First-principles data

aluminium tribromide (AlBr₃) in P2₁/c was studied in OFR2, where its lattice constant a equals 7.394 angstrom, its unit-cell parameter b equals 6.972 angstrom, its c lattice constant equals 10.124 angstrom and its β angle equals 96.67 degrees.
hexagonal titanium diboride was studied in r2SCAN+D3, where its lattice constant a equals 3.012 angstrom and its c lattice constant equals 3.202 angstrom. In experiments on it, a = 3.03, c = 3.21 Å (AlB2 type).